Compound; Symmetry; Case; Theory; Calculated direct gap E_g,dir [eV]
Ca2PI; R-3m; -0.8% biaxial strain in the (11-20) plane; mBJ; 2.413